LaPdP (space group P63/mmc, #194) / r2SCAN / magnetic moment per atom 0.00 μB/atom
Zr6NiSn2 (space group P-62m, #189) / r2SCAN / magnetic moment per atom 0.00 μB/atom
MgZnO2 (space group Pnma) / r2SCAN / magnetic moment per atom 0.00 μB/atom
Mo2PtAs (space group C2/m, #12) / r2SCAN / magnetic moment per atom 0.00 μB/atom
YWN2 (space group Pnma, #62) / r2SCAN / magnetic moment per atom 0.00 μB/atom
Ca7Pd8GeTe8O48 (space group P3) / r2SCAN / magnetic moment per atom 0.00 μB/atom
ordered In0.125Ga0.875BF4 (space group I-42m, #121) / r2SCAN / magnetic moment per atom 0.00 μB/atom
Rb3SbSe3 (space group P213, #198) / r2SCAN+rVV10 / magnetic moment per atom 0.00 μB/atom